DFT results

the 2D heterostructure gallium germanium telluride/tin diselenide was studied in r2SCAN+rVV10 with HSE06 band edges (remark: unreliable, as it has next to no gap), where its CBM of GaGeTe relative to SnSe$_{2}$ equals 1.181 eV.
WS2 on ZrNI was studied in r2SCAN+rVV10 with HSE06 band edges, where its CBM of WS$_{2}$ relative to ZrNI equals 0.412 eV.